## adsorbed cyclo[CH₂CH₂CHCHCH] on the Al-terminated RuAl(100) surface
RPBE//rev-vdW-DF2 results
remark: the same calculation in rev-vdW-DF2 missed its lab check
formation energy referenced to gas-phase CH₄ and H₂: 5.60 eV

## Co(CH3CH(CH2)CH3)(tmeda)Cl adsorbed on Al/Co-terminated CoAl(110), tmeda: tetramethylethylenediamine
rev-vdW-DF2 results
remark: this method missed its lab check; a bond is so stretched that an adsorbate may be little more than its pieces
energy of formation from Co(s), CH₄(g), NH₃(g), HCl(g) and H₂(g): 6.32 eV

## adsorbed CHCCH on Mo(111)
rev-vdW-DF2 results
remark: this method missed its lab check
formation energy referenced to gas-phase CH₄ and H₂: 2.31 eV

## CH₃N on the Al-terminated (110) surface of Al₃Ta
optB88-vdW//rev-vdW-DF2 results
remark: the same calculation in rev-vdW-DF2 missed its lab check
formation energy w.r.t. CH₄(g) + NH₃(g) + H₂(g): -0.15 eV

## adsorbed CHOH on Ru(0001)
r²SCAN+rVV10//rev-vdW-DF2 results
remark: the same calculation in rev-vdW-DF2 missed its lab check; some starts fell apart, so it may be short-lived
formation energy w.r.t. CH₄(g) + H₂O(g) + H₂(g): 1.19 eV

## interstitial H near the a-HfO₂/a-In₃GaZn₂O₈ interface, 3.0 Å into the amorphous In3GaZn2O8 from interface 1, bonded to 1 O at charge +1, bonded to 2 O at charge -1, Fermi level at the VBM of amorphous In3GaZn2O8, against H2 molecules
HISS results
remark: one site in one model; the H stays a proton, with its electrons on the stack's own atoms; its depth differs with its charge; not checked against measurements
formation energy of the defect with charge q = -1: 4.23 eV

## O vacancy capturing one H in amorphous In-Ga-O (In:Ga = 1:1), mean over sites, Fermi level at the conduction band minimum, against ½O₂ and ½H₂
DD-PBE0 results
remark: a learned potential made the glass; not checked against measurements; some of its traps are shallow in r2SCAN, and may ionise in a larger cell
formation energy at charge -1: 4.41 eV

## Mo(NH)(PF₃) adsorbate on the mixed molybdenum/nitrogen termination of beta-Mo₂N(001)
optB88-vdW//rev-vdW-DF2 results
remark: the same calculation in rev-vdW-DF2 missed its lab check; some starts fell apart, so it may be short-lived
energy of formation from Mo(s), HF(g), PH₃(g), NH₃(g) and H₂(g): -2.58 eV